DFT results

At the PBEsol level, CdTe (cadmium telluride) (#216) (under [111] uniaxial compressive stress) (remark: not checked against measurements; in r2SCAN an instability sets in before the peak) shows an ideal compressive strength (first maximum of the true stress) of 8.15 GPa and a compressive strain (L0 − L)/L0 at the stress peak of 25 %.
At the RPBE level, SiC (F-43m) (in compression along [110], other stresses relaxed) (remark: not checked against measurements; in r2SCAN an instability sets in before the peak) shows an ideal compressive strength (first maximum of the true stress) of 120.3 GPa and a compressive strain (L0 − L)/L0 at the stress peak of 20 %.